At the r2SCAN+rVV10 level, a wurtzite-type AlN(0001) layer contacted on both sides by grounded NiAl(110) electrodes (8 cation planes thick, CsCl-type NiAl strained to fit the film, abrupt single-domain model, polarized from bottom to top, with one N moved from the film's outermost layer into the electrode at the top interface, one per 42 Å², neutral cell) (remark: not checked against measurements; the electrode is strained by up to 6.0%) shows a defect-induced change in total Bader electron population of the bottom electrode's host atoms of 0.04, a Bader electron transfer from the defect to the top electrode atoms of -1.49, a Bader charge on the moved N atom of -2.21 e and a moved N depth into the electrode from its first metal plane of 1.11 Å.